DFT results

HSE06 predicts that model 2 of an O vacancy with added 2 H near the a-SiO₂/a-InGaZnO₄ interface (in the amorphous SiO₂, 5.7 Å away from interface 2) (remark: one site in one model; the passivant doesn't stay bonded at the defect) has a net magnetic moment (spin only) in charge state +4 of 0.00 μ_B. optB88-vdW//rev-vdW-DF2 gives Al–Cl scission in adsorbed Al(N(CH₃)₂)2Cl yielding surface-bound Al(N(CH₃)₂)2 and Cl fragments on Al/Ir-terminated IrAl(110) (remark: this method puts whole depositions too far uphill) a reaction energy relative to isolated adsorbed species, without coadsorbate interactions of 0.37 eV. HSE06 predicts that interstitial hydrogen in amorphous indium gallium zinc oxide (In:Ga:Zn = 5:1:6) (number of atoms: 162, sample index: 6, Fermi level: CBM, reference: ½H₂) (remark: a learned potential made the glass; not checked against measurements) has a formation energy E^f[X^q] of the lowest-energy site, q = +1 of -0.93 eV and a ΔEf(q = -1) at the lowest-energy site, with q = -1 limited to the hydride of 0.85 eV. r2SCAN+rVV10 gives single Pt atom on suspended graphene with a one-ring pore (six C atoms removed) and N substituted at its 6 rim sites (remark: not checked against measurements; the atom falls into the opening, which then holds it; leaving the opening costs more) a permeation barrier across the sheet, referenced to the landing site of 0.00 eV. scalar-relativistic r2SCAN predicts that an isolated V⁰–Re⁰ atom pair (lowest state found, E_int/Vnn, with Vnn the nuclear repulsion energy) (remark: not checked against measurements; r2SCAN's free V atom has a configuration that isn't the lowest in CCSD(T); lacks spin-orbit coupling, which matters here) has a screening function Φ(R = 1 Å) of 0.00493, a screening function Φ(R = 1.1 Å) of 0.00311, a screening function Φ(R = 1.2 Å) of 0.00187, a screening function Φ(R = 1.3 Å) of 0.00104, a screening function Φ(R = 1.4 Å) of 0.000487 and a screening function Φ(R = 1.5 Å) of 0.000142. HSE06 + one-dimensional multiphonon theory predicts that Rh in an interstitial position in β-trisilicon tetranitride (total magnetization (μB): 0 for q = -1, 1 for q = -2) (remark: one charge is never the lowest (negative U); such values missed their lab check badly, and real capture can be far faster) has a direct non-radiative multiphonon capture cross-section for electrons at room temperature, defect initially in charge state -1 of 3.3e-20 cm², a direct non-radiative multiphonon capture cross-section for electrons at 150 K, defect initially in charge state -1 of 3.9e-22 cm², a direct non-radiative multiphonon capture cross-section for electrons at 450 K, defect initially in charge state -1 of 2.7e-19 cm², a nonradiative electron capture coefficient at room temperature, direct multiphonon emission, for a center initially in charge state -1 of 4.6e-13 cm³/s and an activation energy of the electron capture cross-section near 300 K, charge state -1 of 0.15 eV. a collision-limit estimate on ωB97M(2)//PBE0-D3(BJ) predicts that the gas-phase reaction Pd(MeCp)2 → Pd(MeCp) + MeCp (remark: not checked against measurements; a ground state's spin is unsure) has a maximum possible log10 k∞ at 200 °C, k∞ in s⁻¹ of -8.1, a maximum possible log10 k∞ at 300 °C, k∞ in s⁻¹ of -3.1 and a maximum possible log10 k∞ at 400 °C, k∞ in s⁻¹ of 0.4. LDA predicts that Si-doped monoclinic ZrO₂ (P21/c) with 6.25% of cation sites substituted (lattice-matched to the polar phase's (111) plane under +2% biaxial strain, own minimum-energy orientation, cation disorder from a single Zr₃₀Si₂O₆₄ SQS) (remark: not checked against measurements) has a shortest cell edge in the pseudocubic setting of 4.924 Å, a middle pseudocubic lattice parameter of 5.112 Å and a longest cell edge in the pseudocubic setting of 5.246 Å. r2SCAN ΔSCF on r2SCAN+rVV10 geometries predicts that a surface O atom (bonded to H and Zn, and to Zr of the adsorbate; donating an H bond to O; 0.6 Å above the adsorbate-free surface's top heavy atom) beside the adsorbed product of the step O-H* + ZrCl4 → O-ZrCl3* + HCl on hydroxylated (0001) slab of wurtzite ZnO (bridging OH: 5.6 nm⁻²) (surface coverage 0.92 nm⁻²) (remark: its lab check passed, but had no case like this; the slab has an unscreened polarization field; the product may have lower forms) has a final-state relaxation term in BE(O 1s) − BE(substrate O 1s) of 0.81 eV. r2SCAN-D4//ωB97X-D3(BJ) predicts that the unimolecular gas-phase decomposition of RhH(PF₃)₂ to RhH(PF₃) + PF₃ (remark: not checked against measurements) has a 0 K bond dissociation energy of 1.69 eV. DD-r2SCAN gives a substitutional Rh dopant in α-germanium (total magnetization (μB): 1 for q = 0, 0 for q = -1) a trap level Et − Ev (0/1-) of 0.46 eV and a trap depth Ec − Et (0/1-) of 0.25 eV. r2SCAN+rVV10//rev-vdW-DF2 predicts that SiHI* → SiI* + H* on Ru/Si-terminated RuSi(110) with the CsCl structure (remark: not checked against measurements) has a reaction energy relative to isolated adsorbed species, without coadsorbate interactions of -0.03 eV. rev-vdW-DF2 predicts that P in place of one Nb atom 0.7 Å below the Si-terminated NbSi2(10-12) surface (P relaxes off the site) (remark: this method missed its lab check on pure metals; reference state: metastable, as a structure with a displaced host atom lies lower) has a ΔE_seg (this site minus the equivalent site at 4.1 Å depth) of -2.00 eV. B2GP-PLYP-D3(BJ)//ωB97X-D3(BJ) gives the gas-phase dissociative ionization e⁻ + HfCl2Br → HfClBr⁺ + Cl + 2 e⁻ (remark: not checked against measurements) a thermochemical reaction threshold ΔE(0 K) of 12.60 eV. RPBE//rev-vdW-DF2 predicts that Rh(111) with adsorbed ZnCl₂ (remark: the same calculation in rev-vdW-DF2 missed its lab check; some starts fell apart, so it may be short-lived) has an adsorption energy E_ads (negative = bound) of -0.72 eV and a formation energy w.r.t. Zn(s) + HCl(g) + H₂(g) of -1.78 eV. scalar-relativistic MP2 gives an isolated pair of neutral N and Si atoms (lowest electronic state found, relative to the separate atoms) (remark: not checked against measurements) an interaction potential at an internuclear distance of 0.9 Å of 37.97 eV, an interaction potential at an internuclear distance of 1 Å of 20.14 eV, an interaction potential at an internuclear distance of 1.1 Å of 8.941 eV, an interaction potential at an internuclear distance of 1.2 Å of 2.246 eV, an interaction potential at an internuclear distance of 1.3 Å of -1.526 eV and an interaction potential at an internuclear distance of 1.4 Å of -3.431 eV. LAK on r2SCAN geometries predicts that a Zn atom (neighbours O at 1.95, 1.95, 1.97 and 2.00 Å; nearest metal Zn at 2.77 Å; 2.76 Å from the defect) at interstitial H (charge 0; as H on metal; nearest metals Zn at 1.7 Å, Zn at 1.7 Å, Zn at 2.6 Å, Zn at 2.8 Å and Zn at 2.9 Å) in amorphous In-Zn-O with In:Zn = 1:5 (remark: a learned potential made the glass; the isotropic part lacks core polarization; this form is never the stable one in HSE06) has an isotropic ⁶⁷Zn hyperfine coupling constant of -6.9 MHz, a smallest-magnitude principal value of the ⁶⁷Zn hyperfine tensor of -6.6 MHz, a zinc-67 principal hyperfine parameter A of intermediate magnitude of -7.0 MHz and a largest-magnitude principal value of the ⁶⁷Zn hyperfine tensor of -7.3 MHz. HSE06 predicts that Hg incorporated on the Si sublattice in low quartz (silicon(IV) oxide) (total magnetization (μB): 1 for q = +1, 0 for q = 0) (remark: it has rearranged away from the named sites; the same atoms are lower as another defect; such barriers missed their lab check, and real ones can be far lower) has a classical barrier to hole trapping by the defect in charge state 0, from configuration-coordinate curves of 0.01 eV and a Marcus barrier height for hole trapping at the defect with charge 0 of 0.01 eV. r2SCAN ΔSCF on r2SCAN+rVV10 geometries gives a surface Zr atom (bonded to 6 O, and to N of the adsorbate; 1.2 Å below the adsorbate-free surface's top heavy atom) beside reacted trisilylamine (split into SiH3 (on O) and H6NSi2 (on Zr)) on clean (1̄11)-oriented monoclinic ZrO₂ surface (surface coverage 0.75 nm⁻²) (remark: its lab check passed, but had no case like this; its calibration, in a metal, may not carry over; other products may be lower; less sure for a transition metal in a compound) a Zr 3d5/2 BE (vs. E_vac of the adsorbate-free surface, one-point calibration to experiment) of 186.46 eV. r2SCAN gives a Ga atom (bonded to 4 O at 1.80 to 1.93 Å) in InGaZnO₄ (amorphous, low density, 5.24 g/cm³) (undefected host, quenched structure no. 4) (remark: such values missed their lab check; a learned potential made the glass) a ⁷¹Ga C_Q of 24.8 MHz and an EFG asymmetry parameter η of 0.25. RPBE predicts that B at the Σ9 (114)[1-10] symmetric tilt grain boundary in fcc Ir (one solute atom per 1.25 nm²) (remark: only its sign in r2SCAN was checked against measurements; the parted cell's thin grains changed as it relaxed) has a free-surface minus interface segregation energy per solute atom (Rice-Wang, negative = embrittling), with the most stable site on either fracture surface of -0.53 eV. LDA on r2SCAN+rVV10 geometries predicts that (0001)-oriented wurtzite AlN between short-circuited titanium-terminated TiN(111) electrodes (single-domain film of 12 cation layers, sharp interfaces, rocksalt TiN electrodes strained to the film lattice) (remark: not checked against measurements; sensitive to spin) has an Ez in the film (+z along the out-of-plane polarization) of 0.9 MV/cm. RPBE gives Nb5 cluster on Ru(0001) (most favorable adsorption geometry found, cluster unreacted with the surface) (remark: the same calculation in r2SCAN+rVV10 missed its lab check) an Eb/n relative to isolated adatoms (positive = attractive) of -0.15 eV, an energy to remove one atom from the cluster as an isolated adatom of -0.20 eV, a formation energy per metal atom (reference: bulk metal) of 0.14 eV, an average energy per atom needed to remove all atoms of the cluster from the surface to vacuum as free atoms of 6.24 eV and a fragmentation energy, N → 3 + 2 atoms, both fragments adsorbed of -0.37 eV. optB86b-vdW on r2SCAN geometries gives solute Si atoms in cubic tungsten mononitride (Pm3̄m, cubic) (chemical-potential range limited by precipitation of the pure elements or by vacancies forming spontaneously, without other compounds as competing phases) (remark: not checked against measurements; this route is in doubt) an equilibrium activation energy for diffusion by the interstitial mechanism, relative to its most stable site (W-rich limit) of 6.66 eV and an equilibrium activation energy for diffusion by the interstitial mechanism, relative to its most stable site (N-rich limit) of 6.66 eV. CCSD(T)//ωB97X-D3(BJ) predicts that bond breaking in a free TeCl molecule to give neutral Te and Cl atoms (remark: not checked against measurements) has a 0 K bond dissociation energy of 2.56 eV. r2SCAN predicts that the coherent (111) twin boundary in cubic scandium trialuminide (Pm3̄m, cubic) (2% biaxial tensile strain in the plane) (remark: not checked against measurements) has a fault energy per unit area of 32.0 mJ/m². r2SCAN + Boltzmann transport with a constant mean free path predicts that ZrTe (P-6m2) (r2SCAN structure) (remark: this method missed its lab check; its Fermi surface is small, so slight doping could change this greatly; a component's sign depends on the scattering that is assumed) has an ordinary RH (B ∥ a, B → 0, 295 K) of 156 ×10⁻¹⁰ m³/C, an ordinary part of the weak-field Hall coefficient at 295 K for H//c (RH < 0 if electron-like) of -2.28 ×10⁻¹⁰ m³/C and an ordinary ⟨RH⟩ (295 K, B → 0, orientation average) of 103 ×10⁻¹⁰ m³/C. optB88-vdW on rev-vdW-DF2 geometries gives an ordered monolayer of the sulfonic acid C4H10O3S (R-SO3H → RSO3* + ½ H2, R = butyl) on bare W(110) (3.54 molecules per nm², 1 per cell) (remark: not checked against measurements) an energy change per molecule on reaction of the gas with the uncoated surface (negative if energy is released) of -2.85 eV. r2SCAN predicts that trigonal lanthanum(III) oxide (P3̄m1, trigonal) (A-type structure, in shear on (0001) along [-12-10], other stresses relaxed) (remark: the structure may change to another form before the highest stress; the indices depend on the axes' setting, which may be turned 180° about c from the usual one) has a strain normal to the shear plane at 45.5% shear strain of 11.5 % and a strain normal to the shear plane at 49% shear strain of 12.1 %. r2SCAN+rVV10//rev-vdW-DF2 gives the reaction SiBr* → Br* + Si* on Si/Ti-terminated C54-TiSi2(131) (axes a < b < c) (remark: the same calculation in rev-vdW-DF2 missed its lab check) an intrinsic activation energy of the surface step, from the adsorbed reactant of 0.18 eV. rev-vdW-DF2 predicts that an ordered monolayer of the thiol C18H38S (R-SH → RS* + H*, R = octadecyl, H* on a surface anion) on bare (101)-oriented anatase TiO₂ substrate (remark: not checked against measurements; a small difference, which magnifies errors; at one density or more, not every molecule is bonded to the surface; at one density or more, protons moved, so the layer isn't quite the equation's product) has an energy change per molecule added on taking the packing density from 3.45 to 5.17 per nm² (negative if energy is released) of -2.0 eV. LAK on r2SCAN geometries gives a Zn atom (bonded to 4 O at 1.89 to 2.13 Å) in amorphous 2:1:2 indium-gallium-zinc oxide (undefected host, quenched structure no. 1) (remark: such values missed their lab check; a learned potential made the glass) a nuclear quadrupole coupling constant C_Q of ⁶⁷Zn of 28.7 MHz.